Formula & Symmetry & System & lab value & Method & Remark & Result \\
\hline
BaS₂ & #15 & - & - & r2SCAN+rVV10 & - & elastic shear modulus 14 GPa; modulus of elasticity 38 GPa \\
Al₇Ga₈Ag₁₆DyTe₃₂ & #82 & - & - & r2SCAN+rVV10 & - & density ρ 5.69 g/cm³; energy above the convex hull of competing phases 19 meV atom⁻¹ \\
La2NHCl2 & Ibam & N vacancy & - & the study of a defect (r2SCAN, against HSE06's band edges) & - & mid-gap defect formation energy in the most favourable chemical-potential limit -1.25 eV \\
RhTiMg & #129 & - & - & DFT (r2SCAN) & - & mean atomic volume 16 Å3/atom \\
CaZr2N3 & Pnma & - & - & DFT (r2SCAN) & - & magnetization M 0.0 μ_B/atom \\
Mo₅Cu₄O₁₇ & #2 & arsenic substituting for oxygen & - & r2SCAN, against HSE06's band edges & - & donor level below the CBM 0.70 eV; acceptor level above the VBM 1.48 eV; energy separation between the deepest defect level and the nearest band edge 0.70 eV \\
ilmenite-type VCuO₃ & #148 & - & - & DFT (r2SCAN) & no self-trapped carrier was found & self-trapped hole (STH) binding energy 0.00 eV \\
kesterite ZnCu₂GeS₄ & #82 & - & - & HSE06+D3 & - & magnetization M 0.0 μ_B/atom \\
Cu2MgSiS4 & Pmn21 & - & - & an optimally tuned hybrid (PBE-based) & - & tuned short-range Hartree–Fock exchange fraction 25.6 %; WF spread Ω for the orbital used to tune the hybrid 3.56 Å² \\
Cd₂Pd₉Nb & #123 & - & - & DFT (r2SCAN) & - & mean atomic volume 16 Å3/atom \\
aragonite-type LaBO₃ & - & - & refractive index = 1.856 (at 589 nm, middle principal value) & HSE06, of the electrons alone, at long wavelengths & - & birefringence Δn 0.091; refractive index 1.842 \\
ZnPr₂BaS₅ & #140 & neutral vacancy on the sulfur sublattice & - & DFT (r2SCAN) & unsure; 4f moments left out & vacancy-induced Δμ_tot 0.00 μ_B \\